DFT results

Crystal; Space group; Method; Result
Ti₃Zn₂Sn; Cmmm, No. 65; r2SCAN meta-GGA; "shear modulus 72.5 GPa; Young's modulus (Y) 178 GPa; Poisson's ratio σ 0.23; ρ_calc 6.49 g/cm3; bulk modulus (K) 110 GPa; universal anisotropic index 0.45"
KMgInBr₆; P3̄1c, No. 163; r²SCAN+rVV10; "n(K 3p) per atom summed over filled states 6.0; mean energy of the filled potassium 3p states measured from the valence band edge -11.63 eV; n(In 5s) per atom summed over filled states 0.9; mean energy of the filled indium 5s states measured from the valence band edge -5.37 eV; n(In 5p) per atom summed over filled states 1.5; n(Br 4p) per atom summed over filled states 5.5"